DFT results

Formula; Space group; Case; Method; Remark; Result
Sc2InN (20-21) surface; P6_3/mmc; -; r2SCAN; -; surface energy 1.30 J m-2
EuZnIn12Se7S7; P3; -; r2SCAN+rVV10; the magnetic order is undecided; magnetic moment per atom 0.25 Bohr magnetons per atom
Y5TaWO12; C2; -; HSE06; -; theoretical band gap 2.36 eV
ordered MgTe0.75Se0.25; P-4m2; -; r2SCAN+rVV10; -; magnetic moment per atom 0.00 Bohr magnetons per atom
KNaMo3O10; Pnma; -; r2SCAN+U; -; bulk modulus B 37 GPa
Cd4(SH)S3Cl; P2_1/m; -; r2SCAN+rVV10; -; "theoretical density 4.30 g/cm³; ΔE vs. competing phases 31 meV per atom; cohesion energy 2.88 eV per atom"
Ca2PN3; Cmc21; -; r2SCAN; -; magnetic moment per atom 0.00 Bohr magnetons per atom
WSbAsSe2; Pca2_1; -; DD-r2SCANH with spin-orbit coupling; -; Eg^dir − Eg (DD-r2SCANH) 0.26 eV
Nd6U12Pt23; P-3; -; r2SCAN; -; formation enthalpy -0.97 eV per atom
ordered CsBa0.5Sr0.5H3; P2_1/c; -; a fit to the RPA's screening (on r2SCAN's bands); -; reciprocal screening length 1.13 Å⁻¹
MnRuIrSn; P4_2/mmc; -; r2SCAN; -; bulk modulus B 213 GPa
NbVO5; P2_12_12_1; non-spin-polarized; r2SCAN; -; average volume per atom 16.3 A^3/atom